DFT results

PBEsol predicts that TaNbP2 (Imm2) (-1% uniaxial strain along [010]) has a volume per atom of 15.4 Å^3/atom.
PBE+D3(BJ) predicts that orthorhombic In3NSb2 (Immm) (at a pressure of 3 GPa) has a volume per atom of 21.4 Å^3/atom.
SCAN predicts that tetragonal Pb2HfTiO6 (P4mm) ((001) plane strained biaxially by -2%) has a volume per atom of 13.3 Å^3/atom.
PBE+U gives orthorhombic CsZnVO4 (Pna21) a volume per atom of 19.4 Å^3/atom.